- O<sub>6</sub>Pb<sub>3</sub>Te (C2/c): r2SCAN+rVV10 calculated smallest direct band-gap energy E<sub>g</sub>,dir 2.52 eV
- AsBrPt (P4<sub>2</sub>/mmc): r²SCAN volume 25 Å³ per atom
- Ru<sub>3</sub>Ta (P6<sub>3</sub>/mmc), (20-21) surface plane: r²SCAN γ<sub>surf</sub> 2.7 J/m²
- Nb3Ni3C (Fd-3m): r²SCAN E<sub>f</sub> -0.3 eV/atom
- sulvanite Cu3NbS4 (P-43m), (100) surface: r²SCAN ionisation energy 4.8 eV
- marcasite P<sub>2</sub>Ru: DD-RSH-CAM with spin-orbit coupling calculated energy gap 0.8 eV [expt.: optical gap 0.8 eV (298 K)]
- Mg2Rh3Si (Cmmm), (010) surface: RPA, on RPBE's structures RPA adsorption energy of CO -1.65 eV
- MoNb<sub>5</sub> (C2/m): r2SCAN+rVV10 volume 17 Å³ per atom
- Ag<sub>2</sub>KS<sub>4</sub>Sb (I-42m): HSEsol net spin moment 0.0 μ_B/atom
- KLaSe<sub>4</sub>Si (P2<sub>1</sub>): r2SCAN+rVV10 volume 29 Å³ per atom
- BBaS<sub>3</sub> (P1): HSE calculated energy gap 2.6 eV
- NiZn<sub>4</sub>Zr (R3m), (10-11) surface plane: RPBE (remark: on the Zn side of (10−11), C next to Zn, O to Zr) dissociative adsorption barrier of gas-phase CO<sub>2</sub> (RPBE) 0.417 eV, RPBE energy of the CO<sub>2</sub> dissociation transition state relative to the gas-phase molecule and clean surface 0.42 eV, E<sub>ads</sub>(dissociated CO<sub>2</sub>, adjacent fragments, RPBE) 0.03 eV
- HfMgO<sub>3</sub> (R-3): r2SCAN+rVV10 volume 11 Å³ per atom
- Al<sub>2</sub>B<sub>2</sub>CoMn<sub>2</sub> (Cmmm): r²SCAN largest atom-resolved magnetic moment 2.33 Bohr magnetons, magnetization 0.00 T, unsigned degree of spin polarisation at E<sub>F</sub> 0.00 %, FM stabilisation energy against the most favourable competing order -56 meV per magnetic atom
- ZrCr5P3 (P21/m), (211) surface: r²SCAN WF 4.3 eV
- LiNbO3-type O<sub>3</sub>SnZn, manganese replacing zinc (MnZn): r2SCAN, against HSE06's band edges donor energy level below the bottom of the conduction band 0.46 eV, depth of the defect's deepest level from the nearer band edge 0.89 eV